Simulation summary

The C-C pair (C_N–C_Si) in beta-N4Si3 (charge +2, spin 1/2, on the N site with 3 Si at a mean 1.73 Å, about Cs symmetry, nucleus: Si with 3 N at 1.73 to 1.77 Å and 1 C at 1.95 Å, 1.95 Å from the atom with the most spin) was studied in HSE06, where its net spin on the atom (in its Voronoi cell) equals -0.011 electrons, its net s spin on the atom (in its PAW sphere) equals -0.006 electrons, its net p spin on the atom (in its PAW sphere) equals -0.012 electrons and its net d spin on the atom (in its PAW sphere) equals 0.003 electrons.
Within HSE06, the Au-F pair (Au_Si–F_i) in diamond cubic Si (charge -1, spin 1/2, about Cs symmetry, nucleus: Si with 4 Si at 2.34 to 2.36 Å, 7.75 Å from the atom with the most spin, mean of 2 alike) (remark: sensitive to the k-mesh) is found to have a net spin on the atom (in its Voronoi cell) of 0.018 electrons, a net s spin on the atom (in its PAW sphere) of 0.002 electrons, a net p spin on the atom (in its PAW sphere) of 0.006 electrons and a net d spin on the atom (in its PAW sphere) of 0.001 electrons.
N on O's site in monoclinic HfO2 (P21/c) (charge +2, spin 1/2, on the O site with 3 Hf at a mean 2.08 Å, about C1 symmetry, nucleus: Hf with 7 O at 2.03 to 2.26 Å, 3.09 Å from the atom with the most spin) was studied in r²SCAN on HSE06 geometries, where its net spin on the atom (in its Voronoi cell) equals 0.011 electrons.
The Sn-F pair (Sn_Si–F_i) in quartz (O2Si) (P3_221) (charge 0, spin 1/2, about C1 symmetry, nucleus: Si with 4 O at 1.60 to 1.62 Å, 3.81 Å from the atom with the most spin) was studied in HSE06 (remark: HSE06, which gave the structure, may spread the hole too far), where its net spin on the atom (in its Voronoi cell) equals 0.000 electrons.
Within HSE06, O on C's site next to O on C's site in 4H-SiC (P63mc) (4H polytype, charge +1, spin 1/2, on the hexagonal site of C and the hexagonal site of C, about C1 symmetry, nucleus: Si with 1 O at 1.68 Å, 2 C at 1.87 to 1.88 Å and 1 Si at 2.36 Å, 3.06 Å from the atom with the most spin) (remark: this charge is never the stable one) is found to have a net spin on the atom (in its Voronoi cell) of 0.081 electrons, a net s spin on the atom (in its PAW sphere) of 0.006 electrons, a net p spin on the atom (in its PAW sphere) of 0.026 electrons and a net d spin on the atom (in its PAW sphere) of 0.004 electrons.
A nitrogen–silicon divacancy (V_N–V_Si) in sinoite (N2OSi2) (charge 0, spin 1/2, about C1 symmetry, nucleus: Si with 2 O at 1.64 to 1.66 Å and 2 N at 1.76 to 1.80 Å, part of the defect, 3.3 Å from the atom with the most spin) was studied in PBEsol on HSE06 geometries, where its net spin on the atom (in its Voronoi cell) equals 0.000 electrons.
Within r²SCAN on HSE06 geometries, a P vacancy (V_P) in zinc-blende GaP (charge +2, spin 1/2, about C3v symmetry, nucleus: Ga with 4 P at 2.35 to 2.39 Å, 3.66 Å from the atom with the most spin, mean of 3 alike) (remark: this charge is never the stable one) is found to have a net spin on the atom (in its Voronoi cell) of 0.005 electrons.
Within r²SCAN on HSE06 geometries, a vacancy of Si next to interstitial H in zinc-blende SiGe (F-43m) (an ordered alloy, charge -2, spin 1/2, about Cs symmetry, nucleus: Ge with 3 Si at 2.41 to 2.47 Å and 1 H at 2.69 Å, with the most spin, mean of 2 alike) is found to have a net spin on the atom (in its Voronoi cell) of 0.188 electrons.